Calculated properties

According to DFT (PBEsol), the (210) surface of HfNb4Sb4 (I4/m) has a surface energy of 1.2 J/m².
At the HSE06 hybrid DFT level, Mn₁₆O₃₁Se (Cm, No. 8) shows a volume of 9 Å³ per atom.